Computed values

formula  symmetry  expt.  functional  result
vanadium monosulfide  No. 194  density = 4.89 g/cm³ (hexagonal, theoretical density)  r²SCAN  crystallographic density D$_{x}$ 4.40 g/cc; energy above the convex hull of competing phases -101 meV atom⁻¹; crystal binding energy relative to isolated atoms 5.13 eV atom⁻¹
Tc$_{3}$W  No. 194  -  r²SCAN  crystallographic density D$_{x}$ 13.51 g/cc; crystal binding energy relative to isolated atoms 6.55 eV atom⁻¹; N(E$_{F}$) 1.16 per eV per atom